First-principles data

Task: estimate the BEEF-vdW result for the gallium aluminum oxide GaAlO₃ in R3̄ (compare: mixture).
Answer: formation energy calculated with the BEEF-vdW functional -2.393 eV/atom, BEEF-vdW ensemble standard deviation of the formation energy 0.278 eV/atom, ensemble spread of the energy of decomposition into competing phases 11 meV per atom and proportion of ensemble members predicting it to be more stable than the competing-phase mixture 1 %

Q: What does BEEF-vdW give for L21 ScNi₂Ga (compare: mixture)?
A: The formation energy calculated with the BEEF-vdW functional is -0.572 eV/atom, the BEEF-vdW ensemble standard deviation of the formation energy is 0.053 eV/atom, the ensemble spread of the energy of decomposition into competing phases is 33 meV per atom and the proportion of ensemble members predicting it to be more stable than the competing-phase mixture is 60 %.

Q: What does BEEF-vdW give for ZrTi4N5 in R-3m (compare: mixture)?
A: The formation energy calculated with the BEEF-vdW functional is -1.612 eV/atom, the BEEF-vdW ensemble standard deviation of the formation energy is 0.229 eV/atom, the ensemble spread of the energy of decomposition into competing phases is 6 meV per atom and the proportion of ensemble members predicting it to be more stable than the competing-phase mixture is 0.0 %.

Task: estimate the BEEF-vdW result for RhZn₂ intermetallic in Cmcm (compare: elements).
Answer: formation energy calculated with the BEEF-vdW functional -0.383 eV/atom and BEEF-vdW ensemble standard deviation of the formation energy 0.042 eV/atom

Task: estimate the BEEF-vdW result for the potassium copper antimonide K₂CuSb in Cmcm (compare: mixture).
Answer: formation energy calculated with the BEEF-vdW functional -0.367 eV/atom, BEEF-vdW ensemble standard deviation of the formation energy 0.112 eV/atom, ensemble spread of the energy of decomposition into competing phases 41 meV per atom and proportion of ensemble members predicting it to be more stable than the competing-phase mixture 83 %

Q: What does BEEF-vdW give for the calcium nickel silicide CaNiSi₃ in I4mm (compare: mixture)?
A: The formation energy calculated with the BEEF-vdW functional is -0.434 eV/atom, the BEEF-vdW ensemble standard deviation of the formation energy is 0.102 eV/atom, the ensemble spread of the energy of decomposition into competing phases is 43 meV per atom and the proportion of ensemble members predicting it to be more stable than the competing-phase mixture is 49 %.